DFT results

| crystal | space group | case | theory | surface energy [J/m²] |
|---|---|---|---|---|
| ZrWC<sub>2</sub> | P-6m2 | (11-20) surface, 7.7 Å thin film | DFT (PBEsol) | 3.62 |